Computed values

A neutral Co-on-Ni antisite in Co2NiAl3 (P3m1) (54-atom cell) was studied in r²SCAN (remark: doubtful: the cells may differ in a second way, such as a distortion that only some of them made, so their differences needn't come from the stated change), where its max. displacement of host atoms equals 0.065 angstrom. CaTiO$_{3}$ (No. 74) was studied in r²SCAN+D3(BJ)-ATM, where its theoretical max. energy gap near E$_{F}$ equals 2.659 eV and its theoretical HOMO-LUMO energy gap ΔE$_{HL}$ equals 2.659 eV. Measurements on CaTiO3 (orthorhombic, Pnma) find a band gap of 3.6 eV. Within LDA, the (100) surface of SrS3 (P-421m) (10.0 Å film) is found to have a VBM depth below vacuum of 5.29 eV. Within PBEsol, Si substituting for As in U2AsN2 (P-3m1) (16.7% Si) is found to have a cell length a of 3.773 angstrom, a unit-cell parameter c of 6.636 angstrom, an average bond length at the dopant site (6 nearest neighbors) of 2.890 angstrom and a change in cell volume per atom of -0.305 %.